Calculated properties

In6WO12 (space group R-3) (+2.4% uniaxial strain along [0001]) was studied in PET-OMAD-S (machine-learned potential), where its energy relative to the unstrained cell equals 3.995 meV/atom and its uniaxial stress, positive in tension equals 4.221 GPa.
Within rigid-ion Morse (force field), ordered Sn<sub>0.75</sub>Ge<sub>0.25</sub>O<sub>2</sub> (space group Pmmm, #47) (+1% (010) biaxial strain) is found to have an energy relative to the unstrained cell of 3.393 meV/atom and a mean in-plane stress, positive in tension of 4.728 GPa.
ordered PbSnS<sub>1.5</sub>Te<sub>0.5</sub> (space group Pmm2, #25) (uniaxial [100] strain of -1.2%) was studied in PET-OMat-S (machine-learned potential), where its energy relative to the unstrained cell equals 0.517 meV/atom and its uniaxial stress, positive in tension equals -0.478 GPa.
Within DFT (PBEsol), AlCu<sub>4</sub> (space group P2<sub>1</sub>3, #198) (-1% (110) biaxial strain) is found to have an energy relative to the unstrained cell of 1.860 meV/atom and a mean in-plane stress, positive in tension of -2.340 GPa.